reaction Ru(acac)(CO)* → Ru(acac)* + CO* on Al-terminated RuAl(100), acac: acetylacetonate | optB88-vdW//rev-vdW-DF2 (remark: the same calculation in rev-vdW-DF2 missed its lab check; the saddle has no imaginary mode on a rigid slab; the barrier may be too low, as DFT didn't follow the whole path) | energy barrier for the surface reaction from the adsorbed initial state: 2.37 eV
clean Si-Co-Si trilayer-terminated CoSi₂(111), Hf atom (bonded to 3 N and 5 C) of intact adsorbed HfCp(NMe2)3, coverage 0.91 per nm² | PBEsol ΔSCF on r²SCAN+rVV10 geometries (remark: its lab check passed, but had no case like this; its calibration, in a metal, may not carry over; less sure for a transition metal in a compound) | Hf 4f7/2 binding energy (referenced to the Fermi level, calibrated to one measured line): 16.33 eV
amorphous form of InGaZnO₄, O atom (bonded to 2 In and 2 Zn; 3.32 Å from the defect) at interstitial H (charge +1; as a hydroxyl; nearest metals Ga at 2.4 Å, Ga at 2.5 Å, Zn at 2.7 Å, Ga at 3.0 Å and Ga at 3.1 Å) | HSE06 on r²SCAN geometries (remark: such values missed their lab check; a learned potential made the glass) | ¹⁷O QCC (C_Q): 2.71 MHz
polar orthorhombic ZrO₂(111) thin film (space group Pca2_1) with nickel (111) top and bottom electrodes shorted together, 6 cation planes thick, fcc Ni strained to fit the film, abrupt single-domain model, polarization counted from cubic fluorite, at the interface that the polarization points toward | r²SCAN+rVV10 (remark: not checked against measurements) | interfacial separation (outermost film cations to first electrode plane): 2.59 Å | buckling Δz of the first electrode plane: 0.28 Å | net Bader charge on the half of the electrode adjacent to the interface: -0.55 e/nm² | mean magnetic moment in the electrode's first plane: 0.66 μB | ⟨q_Bader⟩ of the film's outermost O atoms: -1.29 e | height of the film's outermost O atom relative to its last cation plane: 0.92 Å
the reaction Ru(acac)2(CO)* → Ru(acac)(CO)* + acac* on Ru(10-15), acac: acetylacetonate | harmonic transition-state theory on optB88-vdW//rev-vdW-DF2 (remark: the same calculation in rev-vdW-DF2 missed its lab check on barriers; the barrier may be far too high, as the path may not begin at the reactant's lowest pose; no saddle, and the path may rise further) | lg(k_fwd/s⁻¹) at 200 °C: 8.0 | lg(k_fwd/s⁻¹) at 300 °C: 8.6 | lg(k_fwd/s⁻¹) at 400 °C: 9.1 | base-10 logarithm of the per-site reverse rate constant in s⁻¹ at 300 °C and unit coverages: 2.1
clean (111) facet of Cu₂O, ordered monolayer of the phosphonic acid C7H9O3P (R-PO(OH)2 → RPO3H* + H*, R = benzyl, H* on a surface anion), 3.23 molecules per nm², 1 per cell | r²SCAN+rVV10 on rev-vdW-DF2 geometries (remark: not checked against measurements; a non-stoichiometric surface may be more stable; includes a rearrangement of the surface) | energy of reaction per attached molecule starting from the unfunctionalised substrate and the gas (negative if downhill): -2.78 eV
zinc-blende InP (F-43m), interstitial B, charge +1, no free-carrier scattering, 1e20 defects/cm³ | r²SCAN + T-matrix and Boltzmann transport (remark: this method missed its lab check on dopants that give free carriers; the defect's scattering is probably a little low) | phonon thermal conductivity at room temperature including only the defect's force-constant perturbation and not its mass: 19.8 W/m·K
Al(C₂H₅)₂Cl* on Al-terminated Al₃Ta(110) | r²SCAN+rVV10//rev-vdW-DF2 (remark: the same calculation in rev-vdW-DF2 missed its lab check; some starts fell apart, so it may be short-lived) | adsorption energy E_ads (negative = bound): -1.86 eV | formation energy w.r.t. Al(s) + CH₄(g) + HCl(g) + H₂(g): 0.15 eV
EtSH adsorbed on bare bixbyite Y2O3(111), coverage 0.52 per nm², intact | r²SCAN+rVV10 (remark: not checked against measurements; at best metastable, as a reacted form is lower in r2SCAN+rVV10) | adsorption energy (negative if bound): -1.08 eV
Zr-doped zinc-blende AlN (12.5% of cation sites) with 4.17% compensating cation vacancies, stress-free, one quasi-random Al40Zr6N48 cell | r²SCAN+rVV10 | effective coordination number (ECN) of Al: 4.0 | mean bond distance of Al to its bonded neighbours: 1.895 Å | effective coordination number (ECN) of Zr: 3.9 | mean bond distance of Zr to its bonded neighbours: 2.072 Å | effective coordination number (ECN) of N: 3.7 | mean bond distance of N to its bonded neighbours: 1.908 Å
gaseous IrCp(CO)(PF3), name: carbonyl(cyclopentadienyl)(trifluorophosphine)iridium | binary-encounter-Bethe (BEB) theory on Hartree-Fock orbitals with an ωB97M-V threshold (remark: not checked against measurements; Hartree-Fock's electronic state may differ from DFT's) | total cross section for ionization by electron impact at 8 eV: 0.0448 Å² | total cross section for ionization by electron impact at 10 eV: 0.495 Å² | total cross section for ionization by electron impact at 12 eV: 1.34 Å² | total cross section for ionization by electron impact at 15 eV: 3.10 Å² | total cross section for ionization by electron impact at 20 eV: 6.74 Å² | total cross section for ionization by electron impact at 30 eV: 13.7 Å²
shorted BaTiO₃-based FeCAP (P4mm phase, (001) orientation) with Pt(001) electrodes, 17 cation planes thick, ending in TiO2, at -2% biaxial strain, fcc Pt strained to fit the film, abrupt single-domain model | HSE06 band edges on the r²SCAN+rVV10 line-up (remark: this method missed its lab check; sensitive to the k-mesh; carriers spilled into the film in r2SCAN+rVV10, so barriers and fields reflect a pinned band edge, not the interface) | conduction-band offset from the electrode Fermi level (P away from the interface): 0.93 eV | electron barrier height for polarization directed toward the interface: 0.15 eV | hole Schottky barrier height with polarization pointing away from the interface: 2.47 eV | hole barrier Φ_h at the interface with positive bound polarization charge: 3.25 eV
alpha-quartz SiO₂ (P3₂21), nearest-neighbor C_Si–Al_Si pair, charge 0, C1 symmetry, local vibrational mode: the highest of 2, mainly a stretch of O-C | r²SCAN (remark: its lab check passed, but had no case like this) | ¹²C→¹³C isotope shift of the harmonic frequency for the defect's C atom: -42.2 1/cm | harmonic wavenumber shift Δν for ¹⁸O-for-¹⁶O substitution at one oxygen atom 1.24 Å from the defect's carbon: -26.4 1/cm
dissociation of adsorbed CH₃CH(CH₃)OH into adsorbed CH₃CH(CH₃)O and H on Ir(111) | optB88-vdW//rev-vdW-DF2 (remark: the same calculation in rev-vdW-DF2 missed its lab check) | energy barrier for the surface reaction from the adsorbed initial state: 0.75 eV | transition-state energy relative to the gas-phase reactant: -0.16 eV
monoclinic Ga₂O₃, C_O defect, on the O site with 3 Ga neighbours at a mean 1.91 Å, net spin 1 μB at charge +3 and 0 μB at charge +2, in a metastable form at charge +2 | HSE06 (remark: it has rearranged away from the named sites; one charge is never the lowest (negative U)) | mass-weighted atomic displacement between the relaxed +3 and +2 charge states: 4.24 amu^½ Å | peak atomic displacement for the +3/+2 charge-state pair: 0.33 Å
gaseous RuHCl2⁺, triplet, cation of: dichlorohydridoruthenium | ωB97M-V//ωB97X-D3(BJ) | quintet–triplet electronic energy gap (E_Q − E_T): 0.33 eV
the reaction HI* + O* → OH* + I* on Si-terminated NiSi2(111) | rev-vdW-DF2 (remark: this method missed its lab check; the path may rise further; only an estimate, as no saddle converged) | E_a relative to separately adsorbed reactants: 0.08 eV
AlN(0001) with its top Al layer fully capped by NH₂ and NH₃ in a 3:1 ratio, C atom (in C5HF6O2, which has no bond to the surface; bonded to 3 F and C; one of 2 alike) of reacted hexafluoroacetylacetone (enol) (split into C5HF6O2 (with no bond to the surface) and H (on N)), coverage 1.00 per nm² | r²SCAN ΔSCF on r²SCAN+rVV10 geometries (remark: its lab check passed, but had no case like this; the slab has an unscreened polarization field; the slab's own field lowers the top's lines by roughly 0.55 eV against the substrate's; other products may be lower) | C 1s XPS binding energy referred to the vacuum level of the surface before adsorption and calibrated to a single measured peak: 295.86 eV
the gas-phase reaction SnH2(NHMe2) → SnH2 + HNMe2 | a collision-limit estimate on ωB97M(2)//PBE0-D3(BJ) (remark: not checked against measurements) | log10 of an upper bound on the high-pressure rate constant in s⁻¹ at 200 °C: 5.8 | log10 of an upper bound on the high-pressure rate constant in s⁻¹ at 300 °C: 7.8 | log10 of an upper bound on the high-pressure rate constant in s⁻¹ at 400 °C: 9.2
interstitial O in amorphous In-Ga oxide (In:Ga = 1:5), at a site where it rests at charge 0 as a peroxide ion, with O bonded to Ga at 1.85 Å, Ga at 2.34 Å, and O bonded to Ga at 1.96 Å, In at 2.18 Å | r²SCAN (remark: a learned potential made the glass; not checked against measurements, and a related check on crystals missed; a single hole may be bound too weakly; one site in one model; includes a lasting rearrangement of the glass) | E_c − ε(0/-1): 1.17 eV | E_c − ε(-1/-2): 1.41 eV | acceptor ionization energy (0/-1): 0.98 eV | ε(-1/-2) − E_v: 0.74 eV
clean GaN (10-10), reaction NH3(g) → NH2* + H* (dissociative adsorption; NH2 goes to the Ga atom and H to the N atom) at two top atoms that surface each other across a trough (bare Ga and bare N), 1.32 nm² cell | r²SCAN+rVV10 (remark: not checked against measurements) | reactant adsorption energy (negative if bound): -1.67 eV | ΔE_rxn from the separated reactants to the product: -1.69 eV
the sublimation Al2(tBu)2(NEtMe)2Cl2(s) → Al2(tBu)2(NEtMe)2Cl2(g), molecular crystal, space group P-421c, 4 formula units per primitive cell | rev-vdW-DF2 (remark: this method missed its lab check on differences between like compounds; this functional's sublimation energies depend on the pseudopotentials) | sublimation energy at 0 K without ZPE: 126.5 kJ/mol | ΔH_sub(298 K) estimated as ΔE_static − 2RT: 121.6 kJ/mol | ΔE (crystal → unrelaxed gas-phase molecules): 128.7 kJ/mol | ΔE_relax (isolated molecule, crystal geometry → optimized geometry): -2.2 kJ/mol
elementary step CH* -> C* + H* on the Pt(111) surface | RPBE//rev-vdW-DF2 (remark: not checked against measurements) | surface reaction energy ΔE, each adsorbate in its own cell: 0.61 eV
removal of one neutral oxygen atom from gaseous TiOBr⁻ to leave TiBr⁻ | ωB97M-V//ωB97X-D3(BJ) (remark: not checked against measurements) | energy of dissociation at 0 K: 7.15 eV